DFT results

ordered MoS1.75Se0.25 [Pm], neutral Mo vacancy (site 2 of 4), 24-atom cell, from the pure elements
functional: PET-OMat-S+D3(BJ) (machine-learned potential)
defect formation enthalpy ΔHf: 5.92 eV